r2SCAN+rVV10 predicts that lanthanum palladium antimonide (LaPdSb2) (space group P4/nmm) has a distance between the nearest palladium and antimony atoms of 2.68 Å, a Sb–Sb nearest-neighbor distance of 3.18 Å and a distance between the nearest lanthanum and antimony atoms of 3.35 Å. r²SCAN gives the Ca-Ni-Sn compound Ca3Ni2Sn2 (space group Pbcm) a DOS at EF of 0.42 per eV per atom.